Simulation summary

ScTeI (Pmmn, No. 59); r2SCAN+D4 (remark: the crystal is unstable); ΔE for release of solid I 1.31 eV per I atom
Cs2CaScI6 (P-6m2, No. 187); r2SCAN+rVV10 (remark: the crystal is unstable); ΔE for release of solid I 1.98 eV per I atom
CsScI3 (P63/mmc, No. 194); rev-vdW-DF2; ΔE for release of solid I 1.83 eV per I atom